In3Al3P5As (space group P3m1) was studied in BEEF-vdW, where its harmonic mean of the directional hole effective masses equals 0.281 m₀.

Zr2CO (space group R-3m) (uniaxial [0001] strain of -1%) was studied in SevenNet-0 (machine-learned potential), where its strain energy equals 0.723 meV/atom and its uniaxial stress (tension positive) equals -1.766 GPa.

ordered HfS0.5Se1.5 (space group C2/m) was studied in DFT-LDA (remark: doubtful: it includes the strain energy of another functional's geometry), where its formation energy per atom equals -1.44 eV atom⁻¹.

B2CO (space group I-42d) (at 5 GPa) was studied in HSE, where its calculated band gap equals 4.23 eV.

PdPt (space group C2/m) was studied in PET-MAD-S 1.6 (machine-learned potential), where its lowest q = 0 optical phonon frequency ν_opt (minus sign if imaginary) equals 87.33 cm-1.

CsScSe2 (space group R-3m) was studied in GGA-PBEsol, where its second-order elastic constant C13 equals 25.36 GPa, its second-order elastic constant C33 equals 92.25 GPa, its second-order elastic constant C44 equals 27.72 GPa, its isotropic Poisson ratio (VRH) equals 0.247, its polycrystalline longitudinal elastic wave velocity vl equals 3.932 km s⁻¹ and its speed of sound (shear waves, polycrystal) equals 2.279 km s⁻¹.

BaAu (space group R-3m) (in the unit cell of BaIr) was studied in GGA-PBEsol, where its Drude plasma frequency for light polarized in the basal plane equals 1.587 eV, its ⟨ρλ⟩ (orientational average) equals 46.21 10⁻¹⁶ Ω m², its ρλ perpendicular to the c-axis equals 57.83 10⁻¹⁶ Ω m² and its ρ0 × λ (∥ c) equals 32.97 10⁻¹⁶ Ω m².

InGa4Al3As8 (space group R3m) was studied in PET-OMat-S (machine-learned potential), where its formation energy per atom equals -0.36 eV atom⁻¹.